Computed values

compound  symmetry  theory  remark  formation enthalpy [eV/atom]  expt.
CdZn2Sn  F-43m  MACE-MPA-0 (machine-learned potential)  -  0.17  -
LiCuV3O7  P2_1/m  PBE+U  -  -2.17  -
Y2GeSiO7  Cm  r2SCAN  doubtful: it includes the strain energy of another functional's geometry  -3.20  -
silver bismuth diselenide  P3m1  PBEsol  -  -0.08  AgBiSe2 (P-3m1): formation enthalpy = -94.1 kJ/mol (298 K, EMF)
HfTiWC  P-6m2  LAK  doubtful: it includes the strain energy of another functional's geometry  -0.21  -
Ge2Sb2SeTe4  Cm  PBEsol  -  -0.08  -
pyrite-type ruthenia  -  LDA  -  -1.36  RuO2 (tetragonal, P42/mnm): formation enthalpy = -305 kJ/mol (298 K)
Al4TeSe2S  P3m1  LDA  doubtful: it includes the strain energy of another functional's geometry  -0.62  -